Computed values

## 4H-SiC (space group P63mc), point defect Zr_{Si}, 4H, Si k site, neutral defect, directionally averaged
PBEsol (partly with r2SCAN force constants) + T-matrix and Boltzmann transport results
remark: the same calculation in r2SCAN missed its lab check; rough, as it's largely extrapolated to long waves; from a small supercell, whose images affect the defect strongly
lattice thermal conductivity at 300 K for a defect concentration of 1 × 10²¹ cm⁻³: 56.6 W m-1 K-1

## ZnInGaO4 (space group R3m), vacancy on O's site, ordered model, (3 Ga + 1 Zn)-coordinated O site, charge +2, no free-carrier scattering, 1e20 defects/cm³
r2SCAN + T-matrix and Boltzmann transport results
remark: this method missed its lab check on dopants that give free carriers; the defect's scattering is probably a little low; the change in the bonds probably reaches beyond the atoms calculated; the real, disordered material conducts heat much less well; a lower structure may have been missed; this charge state may not be the stable one
phonon thermal conductivity normal to the c-axis at 300 K: 20.9 W m-1 K-1
c-axis lattice thermal conductivity κ_L at 300 K: 17.3 W m-1 K-1